Calculated properties

formula  symmetry  method  density of states within about 0.4 eV of the Fermi level [states/eV per atom]
Sb3 Se1 Zr5  P6_3/mcm  DFT-PBEsol  0.580